orthorhombic Hf0.5Zr0.5O2 between W(001) electrodes with 6.0 more O per nm², Zr atom (bonded to 7 O at 2.05 to 2.49 Å; 2.3 Å from the defect's centre; 3.0 Å into the orthorhombic Hf0.5Zr0.5O2 from the electrode's outer plane that the polarization points towards) at an O vacancy (2.1 Å into the orthorhombic Hf0.5Zr0.5O2 from the electrode's outer plane that the polarization points towards) in a stack
functional: r²SCAN ΔSCF
remark: atoms' shifts narrowly missed their lab check; one small model of the interface; the stack has a lower, rebuilt form; without the defect, a final state screened by an electron from the metal, up to 1 eV under the poorly screened one; a final state screened by an electron from the metal, up to 1 eV under the poorly screened one
Zr 3d binding energy shift with respect to the same atom without the defect: 0.27 eV

baddeleyite-type HfO2, Hf-site Ca paired with Hf-site Zr, charge -2, atom: Zr with 7 O at 1.96 to 2.30 Å, part of the defect
functional: r²SCAN ΔSCF
remark: such values missed their lab check, which had only other elements
Zr 3d XPS chemical shift vs. Zr on the Hf site (q = 0): -0.59 eV
initial-state contribution to the Zr 3d core-level shift relative to substitutional Zr on the Hf site in charge state 0: -0.61 eV
Zr 3d XPS shift due to final-state effects (referenced to zirconium substituting for hafnium in the 0 charge state): 0.02 eV

interface model of orthorhombic Hf0.5Zr0.5O2(100) on a-SiO2, Zr atom (bonded to 1 H at 2.00 Å and 6 O at 2.06 to 2.20 Å; bonded to the added H; 1.6 Å into the orthorhombic Hf0.5Zr0.5O2 from the interface) at an O vacancy with added 2 H (charge +2; at the interface) in a stack
functional: r²SCAN ΔSCF on HSE06 geometries
remark: atoms' shifts narrowly missed their lab check; one small model of the interface; the alloy is an ordered stand-in
Zr 3d binding energy shift with respect to the same atom without the defect: 0.76 eV

monoclinic ZrO2(010) sandwiched between TiN(001) electrodes with an excess of 5.5 O atoms/nm², Zr atom (bonded to 6 O at 2.04 to 2.26 Å and 1 F at 2.21 Å; bonded to the added F; 3.4 Å into the monoclinic ZrO2(010) from the electrode's outer plane) at interstitial F (2.1 Å into the monoclinic ZrO2(010) from the electrode's outer plane) in a stack
functional: r²SCAN ΔSCF
remark: atoms' shifts narrowly missed their lab check; one small model of the interface; includes a wider rearrangement of the stack; without the defect, a final state screened by an electron from the metal, up to 1 eV under the poorly screened one; a final state screened by an electron from the metal, up to 1 eV under the poorly screened one
Zr 3d binding energy shift with respect to the same atom without the defect: 0.28 eV

monoclinic ZrO2 in P2_1/c, #14, Zr-site Si paired with an O vacancy defect, charge 0, on the O site with 3 Zr at 2.05 to 2.16 Å, atom: Zr with 6 O at 2.02 to 2.18 Å, 2.2 Å from the defect
functional: HSE06 ΔSCF on r²SCAN geometries
remark: such values missed their lab check, which had only other elements
Zr 3d binding energy shift with respect to the pristine bulk: 0.14 eV

amorphous ZrO2 on an amorphous SiO2 substrate, Zr atom (bonded to 5 O at 1.93 to 2.17 Å; 2.0 Å from the defect's centre; 1.4 Å into the amorphous ZrO2 from the interface) at an O vacancy (charge +2; 0.3 Å into the amorphous ZrO2 from the interface) in a stack
functional: PBEsol ΔSCF on HSE06 geometries
remark: atoms' shifts narrowly missed their lab check; one small model of the interface; includes a wider rearrangement of the stack; atoms move off their sites
Zr 3d binding energy shift with respect to the same atom without the defect: 0.93 eV
Zr 3d initial-state shift referenced to the same atom without the defect: 1.04 eV
final-state (screening) contribution to the Zr 3d binding energy shift relative to the same atom in the defect-free structure: -0.11 eV

cubic Sc2O3 in Ia-3, N on O's site next to Zr on Sc's site, charge 0, on the Sc site with 6 O at 2.08 to 2.16 Å, atom: Zr with 1 N at 2.02 Å and 5 O at 2.09 to 2.19 Å, part of the defect
functional: HSE06 ΔSCF on r²SCAN geometries
remark: such values missed their lab check, which had only other elements
Zr 3d XPS chemical shift vs. Zr on the Sc site (q = +1): -1.10 eV

amorphous ZrO2 on an amorphous Al2O3 substrate, Zr atom (bonded to 6 O at 2.04 to 2.31 Å; 2.5 Å from the defect's centre; 4.1 Å into the amorphous ZrO2 from the interface) at an O vacancy (charge +2; 5.6 Å into the amorphous ZrO2 from the interface) in a stack
functional: HSE06 ΔSCF
remark: atoms' shifts narrowly missed their lab check; one small model of the interface; includes a wider rearrangement of the stack
Zr 3d binding energy shift with respect to the same atom without the defect: 0.19 eV

β-Ga2O3 in C2/m, Zn on Ga's site next to Zr on Ga's site, charge 0, on the Ga site with 6 O at 1.94 to 2.07 Å, atom: Zr with 6 O at 1.97 to 2.23 Å, part of the defect
functional: HSE06 ΔSCF on r²SCAN geometries
remark: such values missed their lab check, which had only other elements
Zr 3d XPS chemical shift vs. Zr on the Ga site (q = +1): -0.58 eV

HfZrO4 in Pc, F on O's site next to Sc on Hf's site, polar orthorhombic phase, Hf and Zr in alternate (001) planes, charge -2, on the O site with 2 Zr at 2.04 to 2.16 Å and 1 Hf at 2.13 Å, atom: Zr with 6 O at 2.10 to 2.24 Å and 1 F at 2.20 Å, 2.2 Å from the defect
functional: r²SCAN ΔSCF
remark: such values missed their lab check, which had only other elements
Zr 3d binding energy shift with respect to the pristine bulk: -1.94 eV
initial-state contribution to the Zr 3d core-level shift relative to the perfect crystal: -0.93 eV
final-state term of the Zr 3d CLS (referenced to the defect-free bulk): -1.01 eV